Formula	Case	Theory	Remark	ΔEB(O 1s, initial state) with respect to the pristine-film O average [eV]	O 1s binding energy shift without final-state effects, relative to the same atom in the absence of the defect [eV]
am-InGaZnO4	O atom (bonded to 1 In and 2 Ga; 3.84 Å from the defect) at interstitial H (charge -1; as a hydroxyl; nearest metals Zn at 2.4 Å, Zn at 2.5 Å, Ga at 2.5 Å, Ga at 2.5 Å and In at 2.8 Å)	DFT (r2SCAN)	not checked against measurements; a learned potential made the glass; metals trap two of the electrons, and in HSE06 such forms are almost never as stable as charge +1; without the cell's charged background, about 0.2 eV higher per unit of positive charge; with the core hole its sign may differ	-0.25	-0.17